DFT results

Fe2CoNi(100) surface [I-4m2], d_slab = 6.9 Å by DFT-PBEsol => net magnetization 2.0 μB/atom
PbSiGe2 [R3m] by PET-OMAD-S (machine-learned potential) => V/N 26 Å^3/atom
AlN (aluminium nitride) [F-43m] by GW (G0W0 from PBE) => theoretical band gap 4.7 eV; vs experiment: band gap = 5.34 eV (zinc blende, indirect)
Nb6AsP5 [Imm2] by DFT-PBE => N(E) within ~0.4 eV of EF 0.269 states/eV per atom
HfSnO4 [P21/c] by DFT-PBEsol => unit cell dimension a 5.788 Å, cell length b 4.797 Å, length of lattice vector c 5.770 Å, density 8.085 g cm⁻³, mean nearest-neighbour distance 2.068 Å, conventional-cell β 112.2 deg
O3-type NaCrS2 [R-3m], (11-20) surface, 8.8 Å film by BLYP => ionization potential (IP) 3.8 eV
HfZrTiGeO8 [I-4], neutral F interstitial defect, 24-atom supercell by DFT-PBEsol => maximum displacement of a host atom from its unrelaxed position 0.520 Å
HfTiO4 [P21/m], F substituting for O (site 2 of 4), 6.25% F by DFT-PBEsol => theoretical widest gap in the density of states around EF 3.280 eV, theoretical energy gap between occupied and unoccupied states 0.070 eV; vs experiment: HfTiO4 (orthorhombic, Pbcn): optical gap = 3.42 eV (film, as deposited, indirect allowed transition, XPS Hf:Ti 0.48:0.52, optical absorption)
AgGaSbCl(11-20) surface [R3m], d_slab = 4.4 Å by DFT (LDA) => electron affinity χ 3.5 eV
Na7LiSe4 [P-43m] by PBE+D3 => hole effective mass mh* harmonically averaged over directions 0.763 m_e
CoPd2NiGe4 [Pm], Ge-site Ga (site 1 of 4), Ga doping level: 25% by LDA (VWN) => N(E) within ~0.4 eV of EF 0.373 states/eV per atom
GeBiSbTe4 [R3m], sheet, 1 layer by DFT-r2SCAN (remark: doubtful) => electron affinity χ 4.8 eV